DFT results

Q: What does HSE06 ΔSCF on r²SCAN+rVV10 geometries give for a C atom (in C2H5; bonded to 3 H and C) of reacted ZnEt2 (split into C2H5Zn (on O) and C2H5 (on In)) on clean a-InGaZnO4 slab (adsorbate coverage of 0.86 per nm²) (remark: not checked against measurements; one small patch, and a learned potential made the glass; other products may be lower)?
A: The core-level C 1s binding-energy shift (relative to C bonded to 3 H and C in gaseous ZnEt2) is 0.27 eV.

Task: estimate the transition-state theory on ωB97M-V//r²SCAN+rVV10 result for the reaction O-[C4H12NSi]* + HfCp2Cl2 → O-Hf(C5H5)2Cl* + [C4H12NSi]Cl (HfCp2Cl2 = dichlorobis(cyclopentadienyl)hafnium) at a full inhibitor layer of bis(dimethylamino)dimethylsilane (bound by SiMe2(NMe2)2 + H* → SiC4H12N* + C2H7N; 2.1 per nm²), less one molecule per cell, on a-SiO2 slab with 4.1 surface OH per nm² (1.45 nm² supercell, gas pressure 10 Pa) (remark: not checked against measurements; a spectator ligand has slipped on or left its metal; one patch of a glass that a learned potential made; the reference layer relaxed to a lower form; the slab has a lower form; with estimated vibrations).
Answer: log10 of the rate constant of the reaction from the adsorbed state in s⁻¹ (250 °C) -17.1